Sr3GeO [Pnma], (100) surface, 10.6 Å film by DFT (PBEsol) → surface energy 0.63 J/m2
AgAu2CuSn2(001) [Immm, #71], film 13.5 angstroms in thickness by rev-vdW-DF2 → surface energy 0.71 J/m2
NaO3Cl [P213], (001) surface, 9.9 Å film by DFT (PBEsol) → surface energy 0.14 J/m2
MoN2Zn(11-20) [P63mc, #186], film 5.8 angstroms in thickness by PET-OMat-S (machine-learned potential) → surface energy 2.10 J/m2
AuAgSb [F-43m], (110) surface, 9.1 Å film by HSEsol (remark: doubtful: it includes the strain energy of another functional's geometry) → surface energy 0.60 J/m2
In5P4Sb(010) [Cm, #8], film 8.5 angstroms in thickness by MS-B86bl (remark: doubtful: it includes the strain energy of another functional's geometry) → surface energy 0.46 J/m2
AsB5P2Sb2(11-20) [R3m, #160], film 6.9 angstroms in thickness by MS0 (remark: doubtful: it includes the strain energy of another functional's geometry) → surface energy 1.24 J/m2
MoPt3Ni3 [P63/m], (0001) surface, 4.3 Å film by EAM (force field) → surface energy 2.21 J/m2
O8Sr3V2(100) [C2, #5], film 4.4 angstroms in thickness by PET-OMat-S (machine-learned potential) → surface energy 0.72 J/m2
V4Cr3 [Cm], (010) surface, 7.2 Å film by DFT (PBEsol) → surface energy 3.40 J/m2
CoGe2NiSc(100) [I-4m2, #119], film 7.6 angstroms in thickness by DFT (r2SCAN) (remark: doubtful: it includes the strain energy of another functional's geometry) → surface energy 1.84 J/m2
GeLaNi(100) [P4/nmm, #129], film 10.5 angstroms in thickness by MACE-MPA-0 (machine-learned potential) → surface energy 0.88 J/m2